DFT results

Crystal	Symmetry	Functional	Remark	Result
CuThCsPo$_{3}$	P2$_{1}$/m	r2SCAN+rVV10	with spin-orbit coupling	signed distance to the hull of all other phases (positive above) 61 meV/atom
In$_{13}$Ge$_{2}$B$_{2}$As$_{15}$S$_{64}$	P1	r2SCAN+rVV10	-	signed distance to the hull of all other phases (positive above) 94 meV/atom; cohesive energy 3.39 eV atom⁻¹
Rh$_{3}$RuCs$_{2}$Sb$_{4}$	C222	r2SCAN+rVV10	-	signed distance to the hull of all other phases (positive above) 2 meV/atom; D(E$_{F}$) 0.23 per eV per atom
AuPt$_{15}$Ni$_{16}$Ge$_{7}$Si$_{24}$B	P1	r2SCAN	-	signed distance to the hull of all other phases (positive above) 41 meV/atom; D(E$_{F}$) 0.31 per eV per atom
In$_{2}$Pt$_{2}$LaLi$_{3}$	R$\bar{3}$m	r2SCAN	-	signed distance to the hull of all other phases (positive above) 44 meV/atom; D(E$_{F}$) 0.53 per eV per atom
Be$_{2}$GeSiP$_{4}$	I$\bar{4}$2m	r2SCAN+rVV10	-	signed distance to the hull of all other phases (positive above) 4 meV/atom
CuLiSi$_{2}$B$_{12}$	Pc	r2SCAN	-	signed distance to the hull of all other phases (positive above) 27 meV/atom
NiTe$_{3}$	P2/m	r2SCAN+rVV10	-	signed distance to the hull of all other phases (positive above) 47 meV/atom; D(E$_{F}$) 0.49 per eV per atom
TcBi$_{30}$PbSe$_{40}$S$_{8}$	P1	r2SCAN+rVV10	-	signed distance to the hull of all other phases (positive above) 100 meV/atom
Bi$_{2}$W$_{4}$Ti$_{2}$Na	I4/mmm	r2SCAN	with spin-orbit coupling	signed distance to the hull of all other phases (positive above) 122 meV/atom
Ti3W2C4N	R-3m	r2SCAN	with spin-orbit coupling	signed distance to the hull of all other phases (positive above) 31 meV/atom
Re$_{6}$Ta$_{16}$BaAs$_{4}$	P4/mmm	r2SCAN+rVV10	-	signed distance to the hull of all other phases (positive above) 51 meV/atom; D(E$_{F}$) 0.31 per eV per atom
FeNi$_{23}$Zn$_{6}$O$_{30}$	Cm	r2SCAN+U	-	signed distance to the hull of all other phases (positive above) 30 meV/atom
SrZr4N5	C2/m	r2SCAN	-	signed distance to the hull of all other phases (positive above) 67 meV/atom; D(E$_{F}$) 0.24 per eV per atom
Ag$_{3}$Ti$_{2}$C	P$\bar{3}$m1	r2SCAN	-	signed distance to the hull of all other phases (positive above) 23 meV/atom; D(E$_{F}$) 0.50 per eV per atom
TaS$_{2}$Br$_{2}$	Fddd	r2SCAN	with spin-orbit coupling	signed distance to the hull of all other phases (positive above) 42 meV/atom
Dy$_{15}$AsO$_{24}$	P1	r2SCAN	-	signed distance to the hull of all other phases (positive above) 41 meV/atom
CaCdMn11Al7Si11O44(AsO4)	P1	r2SCAN+U	-	signed distance to the hull of all other phases (positive above) 17 meV/atom
Ti10NbV17S48	C2/m	r2SCAN	-	signed distance to the hull of all other phases (positive above) 23 meV/atom
AgMgGe22O46	P-1	r2SCAN	-	signed distance to the hull of all other phases (positive above) 60 meV/atom
IrCu$_{6}$O$_{8}$	P$\bar{1}$	r2SCAN	-	signed distance to the hull of all other phases (positive above) 105 meV/atom; D(E$_{F}$) 0.13 per eV per atom
Ti$_{16}$Ge$_{5}$N$_{12}$	P$\bar{6}$m2	r2SCAN	-	signed distance to the hull of all other phases (positive above) 31 meV/atom; cohesive energy 6.14 eV atom⁻¹; D(E$_{F}$) 0.43 per eV per atom
KThPt4	F-43m	r2SCAN	-	signed distance to the hull of all other phases (positive above) 72 meV/atom; D(E$_{F}$) 0.76 per eV per atom
K6Li4Ba5Mg5H30	P1	r2SCAN	-	signed distance to the hull of all other phases (positive above) 50 meV/atom
RhFe$_{2}$BO$_{6}$	P2$_{1}$2$_{1}$2$_{1}$	r2SCAN+U	-	signed distance to the hull of all other phases (positive above) 15 meV/atom
K$_{3}$Ba$_{70}$B$_{24}$O$_{72}$P$_{23}$	P$\bar{3}$m1	r2SCAN	-	signed distance to the hull of all other phases (positive above) 21 meV/atom
Zr$_{3}$Mg$_{2}$N$_{5}$	C2/m	r2SCAN	-	signed distance to the hull of all other phases (positive above) 10 meV/atom; D(E$_{F}$) 0.15 per eV per atom
Sc2ReSi2	P4/mbm	r2SCAN	-	signed distance to the hull of all other phases (positive above) 6 meV/atom; D(E$_{F}$) 0.39 per eV per atom
Sc$_{2}$O$_{2}$Te	P2$_{1}$/m	r2SCAN+rVV10	-	signed distance to the hull of all other phases (positive above) -16 meV/atom
NiCo3Te8	P2/m	r2SCAN	-	signed distance to the hull of all other phases (positive above) 41 meV/atom; D(E$_{F}$) 0.48 per eV per atom
Ga$_{3}$In$_{8}$Pd$_{2}$Ni$_{26}$MgN$_{8}$	Pm	r2SCAN	-	signed distance to the hull of all other phases (positive above) 83 meV/atom
Sr$_{5}$Te$_{2}$S$_{3}$	R$\bar{3}$m	r2SCAN+rVV10	-	signed distance to the hull of all other phases (positive above) 40 meV/atom